With HSE06, we obtain for Cd on Ga's site next to In on Ga's site in wurtzite GaN (P63mc) (charge 0, spin 1/2, about Cs symmetry, nucleus: Ga with 4 N at 1.93 to 1.95 Å, 1.95 Å from the atom with the most spin, mean of 2 alike) (remark: the isotropic part lacks core polarization) a smallest-magnitude principal value of the ⁶⁹Ga hyperfine tensor of -80.8 MHz, a middle principal value of A(⁶⁹Ga) by magnitude of -84.2 MHz and a gallium-69 hyperfine parameter along the principal axis of strongest coupling of -84.9 MHz.
With HSE06, we obtain for a pair made of interstitial H and the Ga vacancy in gallium phosphide (GaP) (charge 0, spin 1, about C3v symmetry, nucleus: Ga with 4 P at 2.36 to 2.38 Å, 2.36 Å from the atom with the most spin, mean of 6 alike) (remark: rough, as it's sensitive to the k-mesh; the isotropic part lacks core polarization) a smallest-magnitude principal value of the ⁶⁹Ga hyperfine tensor of -7.65 MHz, a middle principal value of A(⁶⁹Ga) by magnitude of -16.4 MHz and a gallium-69 hyperfine parameter along the principal axis of strongest coupling of -17.8 MHz.
With HSE06, we obtain for a pair made of the As vacancy and a Ga-on-As antisite in gallium arsenide (GaAs) (charge 0, spin 1/2, about C1 symmetry, nucleus: Ga with 3 As at 2.50 to 2.63 Å and 1 Ga at 2.80 Å, 5.2 Å from the atom with the most spin) (remark: the isotropic part lacks core polarization) a smallest-magnitude principal value of the ⁶⁹Ga hyperfine tensor of -60.8 MHz, a middle principal value of A(⁶⁹Ga) by magnitude of -61.6 MHz and a gallium-69 hyperfine parameter along the principal axis of strongest coupling of -64.9 MHz.
With HSE06, we obtain for Li on Ga's site next to a vacancy of O in β-Ga2O3 (C2/m) (charge +2, spin 1, on the Ga site with 4 O at a mean 1.84 Å and the O site with 3 Ga at a mean 1.91 Å, about Cs symmetry, nucleus: Ga with 6 O at 1.94 to 2.12 Å, 3.45 Å from the atom with the most spin, mean of 2 alike) (remark: the isotropic part lacks core polarization) a smallest-magnitude principal value of the ⁶⁹Ga hyperfine tensor of -5.75 MHz, a middle principal value of A(⁶⁹Ga) by magnitude of -6.31 MHz and a gallium-69 hyperfine parameter along the principal axis of strongest coupling of -6.50 MHz.